DFT results

[harmonic transition-state theory on r²SCAN+rVV10//rev-vdW-DF2] reaction Ir(EtCp)(cod)* → Ir(EtCp)* + cod* on Ir(211), cod: 1,5-cyclooctadiene (remark: the same calculation in rev-vdW-DF2 missed its lab check on barriers; the barrier may be far too high, as the path may not begin at the reactant's lowest pose; the saddle is mainly another motion than the bond's breaking): log₁₀ of the forward rate constant kf (s⁻¹) at 200 °C = -29.1, log₁₀ of the forward rate constant kf (s⁻¹) at 300 °C = -21.3, log₁₀ of the forward rate constant kf (s⁻¹) at 400 °C = -15.8, log10 of the reverse rate constant in s⁻¹ at 300 °C, per site at unit coverages = -36.9, log10 of the reactive sticking coefficient at 300 °C = 0.0
[harmonic transition-state theory on r²SCAN+rVV10//rev-vdW-DF2] decomposition of adsorbed CNH to adsorbed NH and adsorbed atomic carbon on Al/Sc-terminated Al3Sc(111) (remark: the same calculation in rev-vdW-DF2 missed its lab check on barriers): log₁₀ of the forward rate constant kf (s⁻¹) at 200 °C = 9.7, log₁₀ of the forward rate constant kf (s⁻¹) at 300 °C = 10.3, log₁₀ of the forward rate constant kf (s⁻¹) at 400 °C = 10.7